DFT results

[RPBE//rev-vdW-DF2] surface reaction BH(ads) → B(ads) + H(ads) on Ni(111) (remark: not checked against measurements): reaction energy with each species adsorbed separately = 0.51 eV
[r2SCAN+rVV10//rev-vdW-DF2] the reaction SiI3OC(CH3)(CHC(CH3)(O))* → SiI2OC(CH3)(CHC(CH3)(O))* + I* on Si-terminated CoSi2(111) (remark: not checked against measurements; a lower, chelated state may have been missed): reaction energy with each species adsorbed separately = -1.86 eV
[rev-vdW-DF2] reaction TiF4* + H* → TiF3* + HF* on Si-terminated C54-TiSi2(111) (remark: this method puts whole depositions too far uphill): reaction energy with each species adsorbed separately = 1.01 eV
[optB88-vdW//rev-vdW-DF2] the reaction SiHCl2* → SiCl2* + H* on Si-terminated Mo3Si(110) (remark: not checked against measurements): reaction energy with each species adsorbed separately = 0.24 eV
[r2SCAN+rVV10] bare NiSi(010) slab cut from the Pnma cell with b as its shortest edge, reaction MoOCl4 → MoOCl3* + Cl*, A = 1.13 nm² per cell (remark: not checked against measurements; a structure isn't fully relaxed; the slab has a lower form): E(adsorbed products) − E(separated reactants), with the surface annealed = -4.87 eV
[rev-vdW-DF2//r2SCAN+rVV10] bare Mo(110), reaction MoO2Cl2 → MoOCl2* + O* at a full inhibitor layer of butanal (bound by butanal → C4H7O* + ½ H2; 5.9 per nm²), less one molecule per cell,, 1.54 nm² cell (remark: not checked against measurements; the inhibitors move aside, over an unknown barrier): ΔEr for forming the adsorbed products from the non-interacting reactants = -2.77 eV
[PBE0-D3(BJ) on r2SCAN+rVV10 geometries] Hf2Si2O5N2 in non-crystalline form, reaction Hf-N + H2O → Hf-OH + H-N of one molecule with one Hf-N bond, at one Hf–N bond taken as typical, 2.12 Å long and at 99° and 135° to the leaving atom's other bonds, attacked Hf coordinated to 3 O and 2 N, leaving N to 1 Si and 2 Hf (remark: the same calculation in r2SCAN+rVV10 missed its lab check on reaction energies; a learned potential made the glass; other bonds change too; the search is unsure in glasses with a metal; the attacked bond doesn't fully break): energy of the product minus that of the free molecule plus the empty glass = 0.28 eV
[rev-vdW-DF2] the reaction Ru(acac)2(CO)* → Ru(acac)2* + CO* on Ru(10-11), acac: acetylacetonate (remark: this method puts whole depositions too far uphill): reaction energy with each species adsorbed separately = -0.04 eV
[r2SCAN+rVV10//rev-vdW-DF2] conversion of cyclo[CH2CH2CH2CH2CH2CH2CH2CH]* to cyclo[CH2CH2CH2CH2CH2CH2CHCH]* + H* over IrSi(011) (Si-terminated, axes chosen so that b < a < c) (remark: not checked against measurements): reaction energy with each species adsorbed separately = 0.13 eV
[RPBE//rev-vdW-DF2] breakup of adsorbed BOC(CF3)(CHC(CF3)(O)) into surface-bound hfac and one B adatom on the rhodium (111) surface, hfac: hexafluoroacetylacetonate (remark: not checked against measurements): reaction energy with each species adsorbed separately = 0.98 eV
[optB88-vdW//rev-vdW-DF2] detachment of the CCHCHCHCH ring from Co(cyclo[CCHCHCHCH])* on Co(0001), with both the ring and Co remaining adsorbed (remark: this method puts whole depositions too far uphill): reaction energy with each species adsorbed separately = 0.62 eV
[optB88-vdW//rev-vdW-DF2] cleavage of nitrogen from surface-bound CCN, with C2 and N both staying adsorbed, on NbSi2(10-12) terminated by silicon (remark: not checked against measurements; the surface itself rearranges): reaction energy with each species adsorbed separately = -0.14 eV
[r2SCAN+rVV10//rev-vdW-DF2] the reaction AlH(Cp)* → AlH* + (Cp)* on Al-terminated Al3Ti(110) (remark: this method puts whole depositions too far uphill): reaction energy with each species adsorbed separately = 0.48 eV
[r2SCAN+rVV10] Si-rich hydrogenated amorphous silicon nitride (a-SiN:H, 13 at.% H, Si52N56H16 supercell), reaction Si-H + H2O → Si-OH + H2 of one molecule with one Si-H bond, at one 1.49 Å bond picked for a low transition state and for a low product, with the attacked Si bonded to 2 H and 2 N, and the leaving H to 1 Si (remark: this method missed its lab check on reaction energies; the glass is a bond-switching model): overall reaction energy from the separated molecule and glass to the reacted glass and gaseous by-product (negative if exothermic) = -1.37 eV
[rev-vdW-DF2//r2SCAN+rVV10] methylated a-SiO2 (SiOCH model) with 2.8 Si-CH3 and 1.4 OH per nm², reaction OH* + BuNH2 → C4H10N* + H2O (BuNH2 = butylamine), A = 1.45 nm² per cell (remark: not checked against measurements; one patch of a glass that a learned potential made; the slab may have a lower form): ΔEr for forming the adsorbed products from the non-interacting reactants = -0.24 eV, energy of the separated products relative to the separated reactants = 0.16 eV, energy of desorption of the volatile product = 0.40 eV
[ωB97M-V//r2SCAN+rVV10] native oxide of molybdenum, modeled as amorphous MoO3 with 4.1 OH per nm², reaction C3H9OSi* + H2 → C3H10OSi + H* at a full inhibitor layer of (dimethylamino)trimethylsilane (bound by SiMe3(NMe2) + H* → SiC3H9* + C2H7N; 2.7 per nm²), A = 1.46 nm² per cell (remark: r2SCAN+rVV10 missed its lab check on layers' densities and losses; one patch of a glass that a learned potential made): ΔEr for forming the adsorbed products from the non-interacting reactants = 0.61 eV, energy of the separated products relative to the separated reactants = 1.30 eV, energy of desorption of the volatile product = 0.68 eV